Calculated properties

CsRbGeF6 [F-43m]; PBE+D3(BJ); polycrystalline transverse sound velocity 1.346 km/s; θ_D from the mean sound velocity 166.6 K
Mg3Se2S [Cmc2_1]; PET-MAD-S 1.6 (machine-learned potential); polycrystalline transverse sound velocity 2.479 km/s; θ_D from the mean sound velocity 283.2 K
OsRuP4 [P2_1/c]; PET-OMat-S (machine-learned potential); polycrystalline transverse sound velocity 4.110 km/s; θ_D from the mean sound velocity 551.1 K
Cd3Zn2Se4Te [Cm]; PBE; polycrystalline transverse sound velocity 1.839 km/s; θ_D from the mean sound velocity 201.3 K
SnPbGe2Si2 [Cm]; MACE-MPA-0 (machine-learned potential); polycrystalline transverse sound velocity 1.931 km/s; θ_D from the mean sound velocity 215.7 K
Co3Al2Fe [P-3m1]; PET-OMat-S (machine-learned potential); polycrystalline transverse sound velocity 3.820 km/s; θ_D from the mean sound velocity 559.3 K
Ga4Te3SSe2 [P1]; MACE-MPA-0 (machine-learned potential); polycrystalline transverse sound velocity 1.885 km/s; θ_D from the mean sound velocity 201.6 K
In2SeS [Pmn2_1]; PET-MAD-S 1.6+D3(BJ) (machine-learned potential); polycrystalline transverse sound velocity 1.924 km/s; θ_D from the mean sound velocity 216.6 K
Li4H4SeSO10 [P1]; MACE-MPA-0 (machine-learned potential); polycrystalline transverse sound velocity 2.858 km/s; θ_D from the mean sound velocity 418.7 K
ZnCdIn4O8 [F-43m]; PBEsol; polycrystalline transverse sound velocity 2.728 km/s; θ_D from the mean sound velocity 384.5 K
Ba2SrCo3O6 [C2]; rigid-ion Morse (force field); polycrystalline transverse sound velocity 2.229 km/s; θ_D from the mean sound velocity 291.7 K
Zn3CdO4 [P-43m]; SevenNet-l3i5 (machine-learned potential); polycrystalline transverse sound velocity 2.304 km/s; θ_D from the mean sound velocity 325.8 K
RbKSn8P6O24 [R3]; MACE-MPA-0 (machine-learned potential); polycrystalline transverse sound velocity 1.926 km/s; θ_D from the mean sound velocity 237.2 K
AlInB6N8 [Cm]; PET-OMat-S (machine-learned potential); polycrystalline transverse sound velocity 5.366 km/s; θ_D from the mean sound velocity 875.9 K
Mg6SbPAs2 [Fmm2]; PBEsol; polycrystalline transverse sound velocity 2.898 km/s; θ_D from the mean sound velocity 331.3 K
Mg4ZnCdO6 [Pm]; SevenNet-l3i5+D3(BJ) (machine-learned potential); polycrystalline transverse sound velocity 4.011 km/s; θ_D from the mean sound velocity 614.9 K
AlGa2N3 [Cmc2_1]; PBEsol; polycrystalline transverse sound velocity 4.607 km/s; θ_D from the mean sound velocity 684.1 K
HfZr3N4 [Pm-3m]; PBE; polycrystalline transverse sound velocity 4.146 km/s; θ_D from the mean sound velocity 598.4 K
ZnCdGa4O8 [F-43m]; MACE-MPA-0 (machine-learned potential); polycrystalline transverse sound velocity 3.139 km/s; θ_D from the mean sound velocity 466.3 K
Na4Zn3HgAs4 [I-42m]; PBEsol; polycrystalline transverse sound velocity 1.899 km/s; θ_D from the mean sound velocity 229.6 K
NiCu2Au [P2/m]; EAM (force field); polycrystalline transverse sound velocity 1.525 km/s; θ_D from the mean sound velocity 217.9 K
MgCdZn2O4 [I-42m]; SevenNet-0 (machine-learned potential); polycrystalline transverse sound velocity 2.609 km/s; θ_D from the mean sound velocity 368.0 K
TaMo3 [Fm-3m]; PBE; polycrystalline transverse sound velocity 2.998 km/s; θ_D from the mean sound velocity 393.7 K
Zn4Te3Se [P-43m]; Stillinger-Weber (force field); polycrystalline transverse sound velocity 2.148 km/s; θ_D from the mean sound velocity 239.1 K